Computed values

According to r2SCAN+rVV10, TiOCl2 in #44 has a ΔEf of -2.36 eV/atom. According to HSE06, Li3Zn2SbO6 in #12 has a calculated electronic band gap of 4.53 eV. According to r²SCAN, CsRbO2 in #15 has a V/N of 24.5 A^3/atom. According to r2SCAN+rVV10, La2H5 in #166 has a magnetic moment of 0.00 μ_B/atom.